Simulation summary

With HISS, we obtain for tetragonal Cs2SbOF5(1 0 0) surface [I4mm] (6.3 Å slab) an E_vac − E_CBM of 1.62 eV.